Calculated properties

a search for surface states (r2SCAN) run on BeSi₄O₉ (C2, monoclinic) finished: theoretical surface electronic gap from a semilocal exchange-correlation functional = 6.04 eV
r²SCAN run on ZnRh2O4 (Fd-3m), (211) surface (remark: may be polar) finished: specific surface energy = 1.90 J m⁻²